First-principles data

Q: What does r²SCAN+rVV10 give for dehydroxylated pyrophyllite (Al$_2$Si$_4$O$_{11}$) in P$\bar{1}$?
A: The specific isochoric heat capacity c$_v$ at T = 298 K is 0.741 J/g·K.

Q: What does r²SCAN give for SrSn$_4$(PO$_4$)$_6$ in R$\bar{3}$?
A: The specific isochoric heat capacity c$_v$ at T = 298 K is 0.500 J/g·K.

Task: estimate the r²SCAN result for PbSb2O6-type strontium metaantimonate in P$\bar{3}$1m.
Answer: specific isochoric heat capacity c$_v$ at T = 298 K 0.389 J/g·K

Q: What does r²SCAN+rVV10 give for Th(NO$_3$)$_2$(OH)$_2$·2H$_2$O in C2/c?
A: The specific isochoric heat capacity c$_v$ at T = 298 K is 0.618 J/g·K.